First-principles data

Formula, Symmetry, System, Theory, Calculated VBM–CBM gap [eV]
ordered MoS0.5Se1.5, "Pmn21, no. 31", -1.6% isotropic strain within the (001) plane, r²SCAN+D3(BJ), 1.01
HfZrN2F2, "P-4m2, no. 115", uniaxial strain ∥ [110]: +1%, GLLB-SC, 6.09